Computed values

WC run on α-Hf finished: near-Fermi-level density of states (DOS, window half-width ≈ 0.2 eV) = 0.798 states/eV per atom
PET-OMAD-S (machine-learned potential) run on HfNbC2 (space group P4/mmm, tetragonal) finished: modulus of rigidity (Hill average) = 160.0 GPa, modulus of elasticity (Hill average) = 396.6 GPa, elastic modulus C11 = 460.4 GPa, elastic modulus C12 = 203.3 GPa, elastic modulus C13 = 95.73 GPa, elastic modulus C33 = 573.6 GPa